Relaxed structures from a DFT study of the aqueous cleavage of the Si-C bond of Si(OH)3-CH2F (a cluster model of a low-k film, as made or after a plasma) by OH⁻; 3 further explicit waters

They can include metastable forms and fragments. Learned potentials proposed many of the starting structures.

The reactants' complex (1 C, 1 F, 12 H, 7 O and 1 Si atoms, charge -1, singlet), relaxed in B3LYP-D4 in a continuum of water:
22
pbc="F F F"
O -0.961 0.614 2.083
Si 0.236 0.161 1.031
O 0.665 1.561 0.241
O -0.15 -1.033 0.047
C 1.679 -0.353 2.14
F 2.097 0.718 2.994
O -3.411 0.866 0.836
O 2.25 1.111 -1.979
O 1.237 -1.406 -2.125
O -2.588 -1.075 -0.884
H -1.854 0.767 1.689
H 1.259 1.451 -0.54
H -2.54 -0.785 -1.807
H 2.561 -0.643 1.546
H 1.421 -1.198 2.799
H -3.482 1.709 0.362
H 3.191 1.04 -1.757
H 1.947 0.175 -2.122
H 0.602 -1.511 -2.849
H 0.674 -1.286 -1.287
H -1.628 -1.074 -0.553
H -3.204 0.193 0.136

The products' complex (1 C, 1 F, 12 H, 7 O and 1 Si atoms, charge -1, singlet), relaxed in B3LYP-D4 in a continuum of water:
22
pbc="F F F"
O -3.199 0.834 1.111
Si -1.662 0.614 0.517
O -0.956 2.113 0.719
O -1.977 0.37 -1.085
C 2.092 0.97 -0.818
F 1.902 1.85 0.279
O -0.811 -0.538 1.201
O 1.269 0.107 2.704
O -0.216 -1.235 -2.458
O 0.382 -2.429 -0.107
H -3.264 1.097 2.04
H 0.014 2.131 0.659
H -1.347 -0.191 -1.598
H 3.153 1.007 -1.095
H 1.454 1.318 -1.64
H 1.801 -0.037 -0.495
H 1.753 0.742 2.154
H 0.468 -0.129 2.145
H -0.685 -1.842 -3.05
H 0.037 -1.783 -1.668
H -0.111 -1.716 0.425
H -0.097 -3.254 0.06

An intermediate (1 C, 1 F, 12 H, 7 O and 1 Si atoms, charge -1, singlet), relaxed in B3LYP-D4 in a continuum of water:
22
pbc="F F F"
O -2.44 -1.583 -0.13
Si -1.219 -0.31 -0.327
O -2.384 0.897 -0.581
O -0.66 -0.616 1.25
C -0.408 -1.117 -1.862
F -1.123 -2.234 -2.416
O 0.068 0.957 -0.414
O 2.681 0.27 -0.313
O 0.666 2.44 1.808
O 1.842 -0.253 2.35
H -2.572 -2.098 -0.938
H -3.278 0.524 -0.591
H -1.121 -1.372 1.639
H 0.6 -1.491 -1.617
H -0.304 -0.39 -2.683
H -0.06 1.558 -1.161
H 1.726 0.537 -0.408
H 3.181 1.094 -0.409
H 0.383 1.966 0.986
H 1.151 1.741 2.283
H 0.931 -0.425 2.012
H 2.341 -0.094 1.521
